SCAN predicts that MnTe (P63/mmc) (at 0.5 GPa) (remark: doubtful: the gap is so narrow that the bands may be crossed or inverted) has a theoretical smallest direct gap of 0.699 eV. Experimentally, MnTe (NiAs type, P63/mmc) at ambient pressure has a smallest direct gap of 1.3 eV (approximate).